DFT results

formula & space group & case & method & remark & result \\
\hline
gaseous InMe(NEtMe) & - & name: (ethylmethylamido)(methyl)indium & PBE0-D3(BJ)//ωB97X-D3(BJ) & not checked against measurements & vertical IE 7.05 eV; adiabatic ionisation potential (AIP) 5.88 eV; E(neutral) − E(anion) with both at the neutral equilibrium geometry 1.00 eV; EA_adiab 1.51 eV; anion vertical electron detachment energy (VEDE) 1.77 eV \\
zinc-blende carborundum & - & Na interstitial defect, q = +1, defect density 1×10²⁰ cm⁻³, RTA at 300 K, without phonon-carrier scattering & HSE06 (partly with r2SCAN force constants) + T-matrix and Boltzmann transport & the same calculation in r2SCAN missed its lab check on dopants that give free carriers; the defect's scattering is probably a little low; may not be converged in the phonon mesh & phonon frequency at 50% cumulative lattice thermal conductivity 3.1 THz; phonon MFP at 50% thermal conductivity accumulation 1100 nm \\
Si (elemental silicon) & Fd-3m, no. 227 & Si recoil, primary knock-on atom with 4 bonds to Si, directed along [-1 -0.52 -0.09], 43° from head-on with a bonded neighbor, aimed 1.2 Å wide of the Si atom 3.7 Å ahead, 144-atom system at 0 K & r2SCAN molecular dynamics & not checked against measurements; may be too low, as the damage wasn't relaxed & E$_d$ (any lasting lattice damage) 34.2 eV; minimum recoil energy to create a vacancy–interstitial pair of either the recoiling atom or another atom 34.2 eV \\
AlN (10-10) face with all top aluminum sites singly occupied by NH$_2$ and all top nitrogen sites singly occupied by hydrogen & - & F atom (no bond to the surface; accepting 3 H bonds from N) of reacted HF (split into F (with no bond to the surface) and H (on N)), adsorbed at a surface density of 1.08 × 10¹⁴ per cm² & r2SCAN on r2SCAN+rVV10 geometries & other products may be lower & Bader atomic charge q(F) in the electronic ground state -0.83 e; Bader atomic charge q(F) in the core-hole final state, hole charge counted -0.02 e; adsorbate Bader electron gain in the core-hole state (overstates charge transfer) 0.20 \\
fluorinated β-Ga$_2$O$_3$(010) with 11.6×10¹⁴ F/cm² & - & reaction Ga* + 3 F* + H(Me2amd)(g) → Ga vacancy + GaF2(Me2amd)(g) + HF(g) (Me2amd = N,N'-dimethylacetamidinate) at a top Ga atom (originally bonded to 3 F and 2 O), 1.37 nm² surface cell & rev-vdW-DF2//r2SCAN+rVV10 & r2SCAN+rVV10 missed its lab check on which materials etch; the surface is metastable, as it has a lower form & total reaction energy per atom removed 3.31 eV \\
hydroxylated α-quartz SiO$_2$(0001) with 9.7 geminal silanols per nm² & - & etch step (*O)2Si(OH)2 + HF(g) + HF(g) → (*O)SiF(OH)2 + *OH + HF(g) (HF breaking the Si-O back bond, with a second HF as the proton's relay), 1.44 nm² surface cell & rev-vdW-DF2//r2SCAN+rVV10 & not checked against measurements & co-adsorption energy of both molecules before reaction (negative if bound) -1.10 eV; ΔE (separated reactants → separated products) 0.51 eV; most favorable ΔE$_r$ among the sites examined, with reactants and products both at infinite separation -0.15 eV; E(adsorbed products) − E(separated reactants) 0.12 eV \\
amorphous 2:1:1 indium-gallium-zinc oxide & - & Ga atom (neighbours O at 1.85, 1.87, 1.93, 1.97 and 2.02 Å; nearest metal Ga at 2.99 Å), quenched structure 2, no defects & DFT-r2SCAN & not checked against measurements; a learned potential made the glass & ΔE$_B$(Ga 1s, initial state) with respect to the pristine-film Ga average -0.14 eV \\
reaction Al(Me-amd)I* → Al(Me-amd)* + I* on Al-terminated θ-CuAl2(001) & - & Me-amd: N,N'-dimethylacetamidinate & optB88-vdW//rev-vdW-DF2 & this method puts whole depositions too far uphill & reaction energy at infinite separation of the adsorbed species 0.38 eV \\
second transition state in the aqueous cleavage of the Ge-S bond of Ge(OH)3-SGeH3 (a cluster model of sulfur-passivated germanium) by HF with H3O⁺ & - & 3 further explicit waters, etchant at 1 mol/L, its parts already together, associative path; at this point: H transfer & ωB97M-V/SMD//B3LYP-D4 & - & WBI of the Ge–S bond to the leaving group 0.59; IAO atomic charge at the Ge centre 1.63 e; leaving-sulfur IAO charge -0.31 e \\
an isolated pair of neutral B and Ba atoms & - & lowest electronic state found, relative to the separate atoms & scalar-relativistic CCSD(T) & not checked against measurements & interaction energy at a separation of 1 Å 64.80 eV; interaction energy at a separation of 1.1 Å 43.00 eV; interaction energy at a separation of 1.2 Å 28.33 eV; interaction energy at a separation of 1.3 Å 18.63 eV; interaction energy at a separation of 1.4 Å 12.33 eV; interaction energy at a separation of 1.5 Å 8.194 eV \\
beta-ZrF$_4$ (100) & - & reaction Zr* + 4 F* + 2 PMe3(g) → Zr vacancy + ZrF4(PMe3)2(g) at a top Zr atom (originally bonded to 6 F), 1.54 nm² surface cell & ωB97M-V//r2SCAN+rVV10 & not checked against measurements & total reaction energy per atom removed 1.92 eV \\
Pca2₁ Hf$_{0.5}$Zr$_{0.5}$O$_2$ with 3.12% Ca on cation sites, compensated by vacancies on 1.56% of O sites & - & lattice-matched to the polar phase's (001) plane under +2% biaxial strain, own minimum-energy orientation, cation disorder from a single Zr$_{16}$Hf$_{15}$CaO$_{63}$ SQS & r2SCAN+rVV10 & not checked against measurements & relative energy with respect to the ferroelectric Pca2_1 film -15.2 meV per formula unit \\